1. Sb2STe2 [Pm], freestanding sheet, 2 ML: HSE06+D3 cleaving energy 0.25 J/m2
2. ordered In0.2Al0.8N(100) [I-4], 7.1 Å thick film: HSE VBM depth below vacuum 6.47 eV
3. AgCrTiS4 [I212121], neutral Ag-on-Cr antisite, 28-atom cell, from the pure elements: N12 (remark: doubtful: it includes the strain energy of another functional's geometry) ΔE_f 2.47 eV
4. LaYP2 [R-3m], Se substituting for P, 25% Se: r2SCAN-L average DOS within approximately ±0.4 eV of the Fermi level 0.264 states/eV per atom
5. In5Ga2N7 [I-4m2]: LDA (remark: doubtful: it includes the strain energy of another functional's geometry) enthalpy of formation -0.47 eV/atom
6. Sc4Ir3Ag [R-3m]: r²SCAN cell length a 4.598 angstrom, c 22.62 angstrom
7. In2Ga4Te3S3, point defect Sb_{Te} (next to 3 Ga) in a sheet, sublattice concentration 1/9: r²SCAN (remark: doubtful) substitution energy 1.48 eV
8. BaSr4Ca4 [I4/mmm], neutral point defect Ba_{Ca}, 27-atom simulation cell, with respect to the elemental phases: MS-B86bl (remark: doubtful: it includes the strain energy of another functional's geometry) ΔE_f 0.19 eV
9. Mg2Ga(10-10) [P-62m], 13.4 Å thick film: HSE calculated band gap 0.00 eV
10. ZrCl [P-3m1], freestanding sheet, 3 ML: r2SCAN+D3(BJ) mean nearest-neighbor separation 2.632 angstrom, thickness between the outermost atoms 24.45 angstrom, mean interlayer spacing ⟨d⟩ 9.177 angstrom
11. Ni4Zn(110) [I4/m], 7.8 Å thick film: vdW-DF2 (remark: doubtful: it includes the strain energy of another functional's geometry) E_surf 2.01 J/m2
12. Sn2Se3 [P-3m1], freestanding sheet, 1 ML: optB88-vdW work function Φ 5.51 eV
13. In4PAsSb2(11-20) [P3m1], 8.8 Å thick film: HSE calculated band gap 1.56 eV
14. Fe4Co3 [I4/mmm]: GGA-PBEsol (remark: without LO-TO splitting) maximum zone-center phonon frequency (no LO-TO splitting) 305 1/cm
15. Hf6Zr2CN7 [Pmmm], neutral point defect V_{Zr} (next to 2 C and 4 N), 32-atom simulation cell: r2SCAN+SOC average DOS within approximately ±0.4 eV of the Fermi level 0.232 states/eV per atom
16. Cs2MoF6 [P-3m1], neutral point defect V_{Cs}, 27-atom simulation cell: GGA-PBEsol average DOS within approximately ±0.4 eV of the Fermi level 0.482 states/eV per atom, spin polarization near E_F 99.89 %, net spin magnetisation per cell 5 μB, maximum site-projected spin moment 1.003 μB